Simulation summary

Calculations on AlIn3P2Sb2 (space group Cm) with PBE yield an arithmetic mean of the Voigt and Reuss shear moduli of 26.52 GPa, a Hill Young's modulus EH of 67.21 GPa, a largest normal-mode wavenumber at the simulation cell's Brillouin-zone center of 380.9 1/cm, an energy relative to the composition-weighted average of In2PSb and Al2PSb in their Cm forms of 10.14 meV atom⁻¹, a Poisson's ratio (Voigt–Reuss–Hill average) of 0.267 and an empirically estimated Vickers hardness of 4.005 GPa.
With PBE, we obtain for CuInSSe (space group R3m) (remark: doubtful) an arithmetic mean of the Voigt and Reuss shear moduli of 19.35 GPa, a Hill Young's modulus EH of 51.63 GPa, a C11 of 92.94 GPa, a C12 of 45.90 GPa, a C13 of 26.95 GPa and a C33 of 84.41 GPa.
With SevenNet-l3i5 (machine-learned potential), we obtain for AuInSn (space group R-3m, #166) an arithmetic mean of the Voigt and Reuss shear moduli of 5.42 GPa, a Hill Young's modulus EH of 15.75 GPa, a C11 of 62.62 GPa, a C12 of 51.93 GPa, a C13 of 53.34 GPa and a C33 of 61.91 GPa.
Calculations on CsI (space group Fm-3m, #225) with PET-OMat-S (machine-learned potential) yield an arithmetic mean of the Voigt and Reuss shear moduli of 3.71 GPa, a Hill Young's modulus EH of 9.62 GPa, a C11 of 18.47 GPa, a C12 of 2.52 GPa, a C44 of 2.10 GPa and a Poisson's ratio (Voigt–Reuss–Hill average) of 0.295. In experiments on CsI (CsCl type, Pm-3m), the shear modulus is 7.24 GPa (298 K, Hill average of measured single-crystal constants, ultrasonic pulse) and the Poisson's ratio is 0.255 (286 K, Hill average of single-crystal elastic constants, ultrasonic pulse). In experiments on CsI (cubic, Pm-3m), the Young's modulus is 18 GPa (polycrystal, 293 K).
With SevenNet-0 (machine-learned potential), we obtain for ScIn2GaO6 (space group R3, #146) an arithmetic mean of the Voigt and Reuss shear moduli of 58.90 GPa, a Hill Young's modulus EH of 157.7 GPa, a C11 of 267.2 GPa, a C12 of 147.2 GPa, a C13 of 111.3 GPa and a C33 of 212.8 GPa.
With PET-OMat-S (machine-learned potential), we obtain for ScIn3C3 (space group P-6m2) an arithmetic mean of the Voigt and Reuss shear moduli of 23.14 GPa, a Hill Young's modulus EH of 63.34 GPa, a C11 of 149.8 GPa, a C12 of 89.58 GPa, a C13 of 39.36 GPa and a C33 of 112.7 GPa.
Calculations on ScNbSi2 (space group Pmn2_1, #31) with PET-OMat-S+D3(BJ) (machine-learned potential) yield an arithmetic mean of the Voigt and Reuss shear moduli of 95.12 GPa and a Hill Young's modulus EH of 234.1 GPa.
Calculations on WMoS2O2 (space group Cmmm) with PET-MAD-S 1.6 (machine-learned potential) yield an arithmetic mean of the Voigt and Reuss shear moduli of 95.08 GPa, a Hill Young's modulus EH of 247.8 GPa, a largest normal-mode wavenumber at the simulation cell's Brillouin-zone center of 610.3 1/cm, a Poisson's ratio (Voigt–Reuss–Hill average) of 0.303, a longitudinal acoustic velocity (polycrystalline average) of 6.828 km/s and a S-wave velocity of the polycrystalline material of 3.630 km/s.
With PET-OMat-S (machine-learned potential), we obtain for NbVO5 (space group Cc, #9) an arithmetic mean of the Voigt and Reuss shear moduli of 54.79 GPa and a Hill Young's modulus EH of 138.9 GPa.
With PBE, we obtain for ScAlGa6O12 (space group P1, #1) an arithmetic mean of the Voigt and Reuss shear moduli of 55.31 GPa, a Hill Young's modulus EH of 147.7 GPa, a largest normal-mode wavenumber at the simulation cell's Brillouin-zone center of 730.3 1/cm and a hole conductivity effective mass (directional harmonic mean) of 4.726 m₀.
Calculations on MgZnSc4Se8 (space group F-43m, #216) with PET-OMat-S (machine-learned potential) yield an arithmetic mean of the Voigt and Reuss shear moduli of 22.21 GPa, a Hill Young's modulus EH of 59.11 GPa, a largest normal-mode wavenumber at the simulation cell's Brillouin-zone center of 286.9 1/cm, an energy relative to the composition-weighted average of MgSc2Se4 and ZnSc2Se4 in their I41/amd forms of 1.393 meV atom⁻¹, a Poisson's ratio (Voigt–Reuss–Hill average) of 0.331 and a longitudinal acoustic velocity (polycrystalline average) of 4.516 km/s.
With PBEsol, we obtain for Sn2SiGe3 (space group P3m1, #156) an arithmetic mean of the Voigt and Reuss shear moduli of 35.40 GPa, a Hill Young's modulus EH of 88.52 GPa, a C11 of 108.9 GPa, a C12 of 36.70 GPa, a C13 of 29.60 GPa and a C33 of 122.0 GPa.
Calculations on Cd2Zn4S3TeSe2 (space group Cm) with MACE-MPA-0 (machine-learned potential) yield an arithmetic mean of the Voigt and Reuss shear moduli of 19.70 GPa, a Hill Young's modulus EH of 52.20 GPa, a largest normal-mode wavenumber at the simulation cell's Brillouin-zone center of 284.9 1/cm, an energy relative to the composition-weighted average of Cd2Zn4S3Te3 and Cd2Zn4S3Se3 in their Cm forms of 17.58 meV atom⁻¹, a Poisson's ratio (Voigt–Reuss–Hill average) of 0.325 and a longitudinal acoustic velocity (polycrystalline average) of 3.956 km/s.
With PET-MAD-S 1.6+D3(BJ) (machine-learned potential), we obtain for InSbSeTe2 (space group R3m, #160) an arithmetic mean of the Voigt and Reuss shear moduli of 15.70 GPa, a Hill Young's modulus EH of 40.80 GPa, a C11 of 76.94 GPa, a C12 of 30.32 GPa, a C13 of 18.90 GPa and a C33 of 38.34 GPa.
With PET-OMat-S (machine-learned potential), we obtain for Ti2SiGe (space group C2/m) an arithmetic mean of the Voigt and Reuss shear moduli of 43.76 GPa, a Hill Young's modulus EH of 117.2 GPa, a Poisson's ratio (Voigt–Reuss–Hill average) of 0.339, a longitudinal acoustic velocity (polycrystalline average) of 5.839 km/s, a S-wave velocity of the polycrystalline material of 2.883 km/s and a Debye temperature ΘD from the average sound velocity of 386.5 K.
Calculations on NbW (space group Pm-3m, #221) with PET-MAD-S 1.6 (machine-learned potential) yield an arithmetic mean of the Voigt and Reuss shear moduli of 57.45 GPa, a Hill Young's modulus EH of 154.2 GPa, a mixing energy relative to Nb and W in the Im-3m structure of -11.43 meV atom⁻¹, a Poisson's ratio (Voigt–Reuss–Hill average) of 0.342, a longitudinal acoustic velocity (polycrystalline average) of 4.212 km/s and a S-wave velocity of the polycrystalline material of 2.064 km/s.
Calculations on HgZnSeTe (space group P3m1, #156) with LDA yield an arithmetic mean of the Voigt and Reuss shear moduli of 13.63 GPa, a Hill Young's modulus EH of 37.72 GPa, a C11 of 67.23 GPa, a C12 of 45.39 GPa, a C13 of 41.37 GPa and a C33 of 100.4 GPa.
Calculations on Na6I5Cl (space group C2/m, #12) with SevenNet-0 (machine-learned potential) yield an arithmetic mean of the Voigt and Reuss shear moduli of 7.28 GPa, a Hill Young's modulus EH of 18.85 GPa, a largest normal-mode wavenumber at the simulation cell's Brillouin-zone center of 154.9 1/cm, an energy relative to the composition-weighted average of NaCl and NaI in their Fm-3m forms of 14.63 meV atom⁻¹, a Poisson's ratio (Voigt–Reuss–Hill average) of 0.294 and a longitudinal acoustic velocity (polycrystalline average) of 2.692 km/s.
Calculations on Na4Ta3NbO12 (space group Im-3m, #229) with SevenNet-0 (machine-learned potential) yield an arithmetic mean of the Voigt and Reuss shear moduli of 99.71 GPa, a Hill Young's modulus EH of 254.6 GPa, a largest normal-mode wavenumber at the simulation cell's Brillouin-zone center of 906.6 1/cm, a Poisson's ratio (Voigt–Reuss–Hill average) of 0.277, a longitudinal acoustic velocity (polycrystalline average) of 7.329 km/s and a S-wave velocity of the polycrystalline material of 4.071 km/s.
With PET-OMAD-S (machine-learned potential), we obtain for ordered Si0.5Ge0.5 (space group Fm-3m, #225) an arithmetic mean of the Voigt and Reuss shear moduli of 39.01 GPa, a Hill Young's modulus EH of 102.1 GPa, a C11 of 201.9 GPa, a C12 of 32.10 GPa, a C44 of 21.77 GPa and a Poisson's ratio (Voigt–Reuss–Hill average) of 0.308.
Calculations on ZrTiN2O (space group Cc, #9) with MACE-MPA-0 (machine-learned potential) yield an arithmetic mean of the Voigt and Reuss shear moduli of 74.63 GPa, a Hill Young's modulus EH of 195.2 GPa, a Poisson's ratio (Voigt–Reuss–Hill average) of 0.308, a longitudinal acoustic velocity (polycrystalline average) of 7.271 km/s, a S-wave velocity of the polycrystalline material of 3.830 km/s and a Debye temperature ΘD from the average sound velocity of 557.6 K.
Calculations on Ga3Al4P2As5 (space group Cm, #8) with PBEsol yield an arithmetic mean of the Voigt and Reuss shear moduli of 42.99 GPa, a Hill Young's modulus EH of 108.3 GPa, a Poisson's ratio (Voigt–Reuss–Hill average) of 0.260 and an empirically estimated Vickers hardness of 6.492 GPa.
Calculations on La8O4Se3S5 (space group P1) with MACE-MPA-0 (machine-learned potential) yield an arithmetic mean of the Voigt and Reuss shear moduli of 30.24 GPa, a Hill Young's modulus EH of 79.23 GPa, a largest normal-mode wavenumber at the simulation cell's Brillouin-zone center of 387.6 1/cm, an energy relative to the composition-weighted average of La2OSe2 and La2OS2 in their P21/c forms of 6.774 meV atom⁻¹, a Poisson's ratio (Voigt–Reuss–Hill average) of 0.310 and a longitudinal acoustic velocity (polycrystalline average) of 4.445 km/s.
With PBE, we obtain for SnGeSi4 (space group P3m1, #156) an arithmetic mean of the Voigt and Reuss shear moduli of 48.75 GPa, a Hill Young's modulus EH of 118.7 GPa, a C11 of 140.3 GPa, a C12 of 36.95 GPa and a C13 of 30.28 GPa.